* clean c-TaN(100), distorted, full inhibitor layer of (dimethylamino)trimethylsilane (bound by SiMe3(NMe2) → SiC5H14N* + ½ H2), 1.54 nm² surface unit cell, packing density 1.9 molecules/nm²: r2SCAN+rVV10 (remark: this method missed its lab check on layers' densities and losses; its electronic state is in doubt) mean reaction energy per molecule -1.81 eV
* clean Cu(100), full inhibitor layer of butanethiol (bound by BuSH → C4H9S* + ½ H2), 1.01 nm² surface unit cell, packing density 5.9 molecules/nm²: RPBE//r2SCAN+rVV10 (remark: r2SCAN+rVV10 missed its lab check on layers' densities and losses) mean reaction energy per molecule -0.09 eV
* bare Ru(10-10), full inhibitor layer of butanethiol (bound by BuSH → C4H9S* + ½ H2), 0.92 nm² cell, 6.5 molecules per nm²: RPBE//r2SCAN+rVV10 (remark: r2SCAN+rVV10 missed its lab check on layers' densities and losses; its electronic state is in doubt) mean reaction energy per molecule -0.39 eV
* bare W(110), full inhibitor layer of 1,2-ethanedithiol (bound by ethanedithiol → C2H5S2* + ½ H2), 1.48 nm² cell, 3.4 molecules per nm²: rev-vdW-DF2//r2SCAN+rVV10 (remark: r2SCAN+rVV10 missed its lab check on layers' densities and losses; a denser layer of further products may form) mean reaction energy per molecule -3.15 eV